With revPBE+D3(BJ), we obtain for the (110) face of indium mononitride (InN) (space group F-43m) (5.3 Å thick film) an ionization energy of 4.99 eV. With LDA, we obtain for the (100) face of marcasite-type iron diselenide (space group Pnnm) (11.7 Å thick film) (remark: doubtful) a surface energy of 1.94 J/m2. With LDA, we obtain for the (100) face of PtNiSi2 (space group Pmn21) (3.5 Å thick film) (remark: doubtful: it includes the strain energy of another functional's geometry) a surface energy of 1.92 J/m2. With PBE+D3(BJ), we obtain for HfZrI8 (space group P2) a hole mass (harmonic mean over directions) of 0.626 m_e, a highest zone-centre vibration of the computed cell of 218.7 cm⁻¹ and an energy of mixing from HfI4 and ZrI4 in the P2/c structure of -0.099 meV/atom. With r2SCAN+D3(BJ), we obtain for a neutral In-on-Al antisite defect in In2GaAlP4 (space group I-4) (32-atom supercell, referenced to the pure elements) (remark: doubtful: it includes the strain energy of another functional's geometry) a formation energy of 0.87 eV. Calculations on the (111) surface of Pt (space group Fm-3m) (11.4 Å film) with PBE (remark: doubtful: it includes the strain energy of another functional's geometry) yield a surface energy of 1.45 J/m2. When Pt (Fm-3m) is measured, the mean surface energy is 2.28 J/m² (at the melting point). With PBEsol, we obtain for LaNi2Ge2 (space group I4/mmm) a density of states within about 0.2 eV of the Fermi level of 0.823 states/eV per atom. With PBEsol, we obtain for the (0001) face of alpha-quartz silicon(IV) oxide (7.3 Å thick film) an electron affinity of 4.91 eV. Measurements on SiO2 (phase not stated) find an electron affinity of 0.9 eV. Calculations on the (010) face of lanthanum orthotantalate (LaTaO4) (space group Cmc21) (7.3 Å thick film) with HSE06@PBE yield an electron affinity of 2.36 eV. Calculations on B substituting for N in Zr2CN (space group P4/mmm) (1 in 8) with PBE yield a density of states within about 0.4 eV of the Fermi level of 0.217 states/eV per atom. Calculations on ReMoP2I2 (space group Pmc21) with optB88-vdW yield a volume of 23.8 Å³/atom. Calculations on the (10-10) face of tungsten mononitride (WN) (space group P63mc) (7.5 Å thick film) with LDA yield a density of states within about 0.4 eV of the Fermi level of 0.570 states/eV per atom. With PET-MAD-S 1.6 (machine-learned potential), we obtain for MgCd3S2Se2 (space group Cm) a volume of 26.3 Å³/atom. With PET-OMat-S (machine-learned potential), we obtain for the (100) face of Pd3Fe (space group Pmmn) (4.4 Å thick film) a surface energy of 1.41 J/m2. With PBEsol, we obtain for a neutral Ge vacancy (site 2 of 6) in SnSi5Ge6 (space group P3m1) (48-atom cell, from the pure elements) (remark: doubtful: a label or description may not fit the structure that was computed) a formation energy of 0.74 eV. Calculations on a neutral Ca vacancy in cubic perovskite CsCaF3 (space group Pm-3m) (35-atom cell) with PBEsol yield a mean outward shift of the defect site's first shell of neighbours of 0.151 Å and a largest shift of a host atom of 0.278 Å. Calculations on Al6As2PSb3 (space group Pmm2) with PBEsol yield a density of 3.847 g/cm³, a mean distance to the nearest neighbour of 2.498 Å, a lattice constant a of 4.163 Å, a lattice constant b of 12.58 Å, a lattice constant c of 5.837 Å and a mean distance from As to its 4 nearest neighbours of 2.491 Å. With optB88-vdW, we obtain for a neutral O vacancy (site 2 of 3) in Mn5O8 (space group C2/m) (26-atom cell) a net spin moment of the cell of 0.000 μB and a largest spin moment on one atom of 4.159 μB. Calculations on TiRuGe2O8 (space group Imm2) with PBEsol yield a formation energy of -1.84 eV/atom. Calculations on a neutral O interstitial in Sr2CuAsO6 (space group Fm-3m) (40-atom cell) with r²SCAN yield a density of states within about 0.4 eV of the Fermi level of 0.326 states/eV per atom. Calculations on the neutral Ti vacancy in Hf3Ti2Ga3 (space group P63/mcm) (32-atom supercell, referenced to the pure elements) with AM05 (remark: doubtful: it includes the strain energy of another functional's geometry) yield a formation energy of 3.03 eV. With PET-OMat-S (machine-learned potential), we obtain for TaNb2B2 (space group P4/mbm) a volume of 12.8 Å³/atom. Calculations on 3R-MoSeS (space group R3m) with PET-MAD-S 1.6+D3(BJ) (machine-learned potential) yield an elastic constant C44 of 17.95 GPa and an energy of mixing from MoS2 and MoSe2 in the R3m structure of 9.287 meV/atom. Calculations on Mg substituting for Sb (3-fold site) in Sb2SSeI2 (space group Pmn21) (1 in 8) with PBE+D3(BJ) yield a lattice constant a of 4.013 Å, a lattice constant b of 8.669 Å, a lattice constant c of 10.26 Å, a mean distance from the doped site to its 3 nearest neighbours of 2.593 Å and a change in volume per atom of -0.349 %. With PBE, we obtain for FeSi-type manganese silicide a formation energy of -0.46 eV/atom. When it is measured, the formation enthalpy is -14.48 kcal/mol (298 K). Calculations on Pd2GeSi (space group Pmn21) with PBEsol yield a density of 8.580 g/cm³, a mean distance to the nearest neighbour of 2.465 Å, a lattice constant a of 3.434 Å, a lattice constant b of 5.727 Å, a lattice constant c of 6.170 Å and a mean distance from Pd to its 10 nearest neighbours of 2.692 Å. With PBE+D3(BJ), we obtain for a freestanding sheet of anhydrous lithium hydroxide (LiOH) (space group P4/nmm) (thickness of 4 layers) an ionization energy of 4.91 eV. With PBEsol, we obtain for the (110) surface of L10 PdNi (space group P4/mmm) (9.4 Å film) a net magnetic moment of 0.57 μB/atom. Calculations on Ti on the Nb site (next to 6 P) in TaNbAsP (space group Pmm2) (x_Ti = 12.5%) with PBE yield a density of states within about 0.4 eV of the Fermi level of 0.267 states/eV per atom. Calculations on the (001) face of rocksalt indium monoarsenide (space group Fm-3m) (11.5 Å thick film) with MACE-MPA-0 (machine-learned potential) yield a surface energy of 0.25 J/m2. When InAs (F-43m) is measured, the surface energy is 0.43 J/m² (single crystal, (110) face, indentation). With PBE, we obtain for MoB4 (space group Immm) a density of states within about 0.4 eV of the Fermi level of 0.106 states/eV per atom. With SevenNet-l3i5 (machine-learned potential), we obtain for the neutral Ga vacancy (site 2 of 2) in beta-gallium sesquiselenide (Se-rich environment, 30 atoms per supercell) a formation energy of 1.06 eV.